DFT results

According to PBE, NiCuAl2 (space group P4/mmm) (remark: without LO-TO splitting) has a highest-frequency Γ mode without LO–TO splitting of 346 1/cm.
According to optB86b-vdW, MoSeTe (space group R3m) has a formation energy per atom of -0.45 eV per atom.
According to PBEsol, ordered Mg0.75Zn0.25O (space group R-3m) has a formation energy per atom of -2.40 eV per atom.
According to r2SCAN, β-CoGa has an electronic DOS in a window of about ±0.2 eV centered on the Fermi energy of 0.518 states/eV per atom and an average electron speed at the Fermi level of 2.615 10⁵ m/s.